DFT results

Calculations on an ordered SrNi₂Ge₀.₅Si₀.₅(101̄0) slab (P3̄m1) (10.5 Å film) with DFT (r2SCAN) (remark: doubtful) yield a mean density of states in a window of roughly ±0.2 eV centred on EF of 0.595 states/eV per atom. Calculations on the (11-20) surface of CrMo2CN2 (P-6m2) (5.6 Å film) with DFT-PBEsol yield a mean density of states in a window of roughly ±0.2 eV centred on EF of 0.561 states/eV per atom. Calculations on the (100) surface of CaCo2P2 (P4/nmm) (7.7 Å film) with BEEF-vdW yield a mean density of states in a window of roughly ±0.2 eV centred on EF of 0.819 states/eV per atom. With DFT-PBEsol, we obtain for the (100) surface of HfAu4Ga (Cmmm) (9.8 Å film) a mean density of states in a window of roughly ±0.2 eV centred on EF of 0.402 states/eV per atom.